{"formula": "BaMgAgGe2", "sg": "I-4m2, No. 119", "xc": "r2SCAN", "Tc (μ* = 0.10) [K]": 0.00, "Tc (μ* = 0.16) [K]": 0.00}
{"formula": "MgPdAgIn", "sg": "F-43m, No. 216", "xc": "r2SCAN", "Tc (μ* = 0.10) [K]": 0.12, "Tc (μ* = 0.16) [K]": 0.00}
{"formula": "SrAg", "sg": "Pnma, No. 62", "xc": "r2SCAN", "Tc (μ* = 0.10) [K]": 0.00, "Tc (μ* = 0.16) [K]": 0.00}
{"formula": "Pd5Al", "sg": "Pnma, No. 62", "xc": "PBEsol", "Tc (μ* = 0.10) [K]": 0.00, "Tc (μ* = 0.16) [K]": 0.00}
{"formula": "CaSn3", "sg": "Pm-3m, No. 221", "xc": "PBEsol+SOC", "Tc (μ* = 0.10) [K]": 0.59, "Tc (μ* = 0.16) [K]": 0.10}
{"formula": "TaO", "sg": "Pm-3m", "xc": "r2SCAN", "Tc (μ* = 0.10) [K]": 2.5, "Tc (μ* = 0.16) [K]": 0.77}
{"formula": "ThPtGa", "sg": "P-62m, No. 189", "xc": "r2SCAN", "Tc (μ* = 0.10) [K]": 0.12, "Tc (μ* = 0.16) [K]": 0.00}
{"formula": "C14 MgZn2", "xc": "r2SCAN", "Tc (μ* = 0.10) [K]": 0.11, "Tc (μ* = 0.16) [K]": 0.00}
{"formula": "ThPt", "sg": "Cmcm, No. 63", "xc": "PBEsol+SOC", "Tc (μ* = 0.10) [K]": 0.16, "Tc (μ* = 0.16) [K]": 0.00}
{"formula": "PtSi", "sg": "I4/mcm, No. 140", "xc": "PBEsol+SOC", "Tc (μ* = 0.10) [K]": 0.00, "Tc (μ* = 0.16) [K]": 0.00}
{"formula": "WAl12", "sg": "Im-3, No. 204", "xc": "PBEsol+SOC", "Tc (μ* = 0.10) [K]": 0.16, "Tc (μ* = 0.16) [K]": 0.00}
{"formula": "A15 Zr3Au", "xc": "r2SCAN", "Tc (μ* = 0.10) [K]": 4.6, "Tc (μ* = 0.16) [K]": 2.2}
{"formula": "SrPd2P2", "sg": "I4/mmm, No. 139", "xc": "r2SCAN", "Tc (μ* = 0.10) [K]": 1.9, "Tc (μ* = 0.16) [K]": 0.65}
{"formula": "rock-salt YP", "xc": "r2SCAN", "Tc (μ* = 0.10) [K]": 0.00, "Tc (μ* = 0.16) [K]": 0.00}
{"formula": "B2 TiRu", "sg": "Pm-3m, No. 221", "xc": "r2SCAN", "Tc (μ* = 0.10) [K]": 0.00, "Tc (μ* = 0.16) [K]": 0.00}
{"formula": "spinel CuRh2S4", "sg": "Fd-3m, No. 227", "xc": "r2SCAN", "Tc (μ* = 0.10) [K]": 4.4, "Tc (μ* = 0.16) [K]": 2.0}